r2SCAN+rVV10 with HSE06 band edges gives the Fm-3m calcium telluride (100)/F-43m indium antimonide (110) interface a valence offset (film less substrate) of -0.814 eV and a conduction offset (film less substrate) of 1.12 eV.
r2SCAN+rVV10 with HSE06 band edges predicts that P-43m Cu3NbSe4(100) on I-4 Cu2ZnSnS4(001) has a valence offset (film less substrate) of -0.928 eV and a conduction offset (film less substrate) of -0.109 eV.
r2SCAN+rVV10 with HSE06 band edges gives the Cmcm Sr3Sn2O7(100)/P-4m2 Si3Ge(210) [diamond structure (310)] interface a valence offset (film less substrate) of -3.39 eV and a conduction offset (film less substrate) of -0.0834 eV.
r2SCAN+rVV10 with HSE06 band edges gives P42/nmc HfO2(001) on P21/c TaON(100) a valence offset (film less substrate) of -1.79 eV and a conduction offset (film less substrate) of 1.44 eV.
r2SCAN+rVV10 with HSE06 band edges gives the P2/c zinc tungstate (010)/R-3m sodium bifluoride (01-12) interface a valence offset (film less substrate) of 2.24 eV and a conduction offset (film less substrate) of -2.83 eV.
r2SCAN+rVV10 with HSE06 band edges predicts that the Fm-3m calcium fluoride (110)/Fm-3m thorium dioxide (110) interface, lattice match 2 has a valence offset (film less substrate) of -2.74 eV and a conduction offset (film less substrate) of 0.725 eV.
r2SCAN+rVV10 with HSE06 band edges gives the Pbam Bi2Al4O9(010)/P4_2/mnm zinc fluoride (100) interface a valence offset (film less substrate) of 1.66 eV and a conduction offset (film less substrate) of -0.632 eV.
r2SCAN+rVV10 with HSE06 band edges predicts that the P6_3/mmc tungsten diselenide (0001)/R-3m barium orthovanadate (0001) interface has a valence offset (film less substrate) of 0.701 eV and a conduction offset (film less substrate) of -3.23 eV.
r2SCAN+rVV10 with HSE06 band edges gives P4/nmm PbClF(001) on P3121 Te(10-10) a valence offset (film less substrate) of -3.25 eV and a conduction offset (film less substrate) of 0.622 eV.
Measurements on the interface of SiC with GaN find a valence band offset of 1.02 eV (in size, on 6H-SiC, type-II) and a conduction band offset of 0.62 eV (in size, on 6H-SiC, type-II). r2SCAN+rVV10 with HSE06 band edges gives F-43m SiC(110) on F-43m GaN(110) a valence offset (film less substrate) of 0.634 eV and a conduction offset (film less substrate) of -0.147 eV.
r2SCAN+rVV10 with HSE06 band edges gives the Pnma strontium metatantalate (100)/F-43m gallium phosphide (110) interface a valence offset (film less substrate) of -4.29 eV and a conduction offset (film less substrate) of -1.70 eV.
r2SCAN+rVV10 with HSE06 band edges predicts that the P-3m1 BaMg2P2(10-11)/P-3m1 BaMg2As2(10-11) interface has a valence offset (film less substrate) of -0.481 eV and a conduction offset (film less substrate) of -0.298 eV.
r2SCAN+rVV10 with HSE06 band edges predicts that the P4/nmm calcium hydride chloride (001)/P6_3mc zinc oxide (10-10) interface, lattice match 2 has a valence offset (film less substrate) of -0.632 eV and a conduction offset (film less substrate) of 1.77 eV.
r2SCAN+rVV10 with HSE06 band edges gives the I-42d CuBSe2(101)/P2_1/m zirconium trisulfide (001) interface a valence offset (film less substrate) of 1.48 eV and a conduction offset (film less substrate) of 1.86 eV.
r2SCAN+rVV10 with HSE06 band edges gives Pm-3m BaZrO3(100) on P63/mmc YSF(10-10) a valence offset (film less substrate) of -0.543 eV and a conduction offset (film less substrate) of 0.603 eV.
r2SCAN+rVV10 with HSE06 band edges gives the I4/mmm Ba2HfS4(001)/Fm-3m magnesium sulfide (100) interface a valence offset (film less substrate) of 0.173 eV and a conduction offset (film less substrate) of -2.04 eV.